{"formula": "Li2Mg2SbP", "sg": "P4mm, tetragonal", "xc": "TASK", "mean electron mass [electron masses]": 0.71}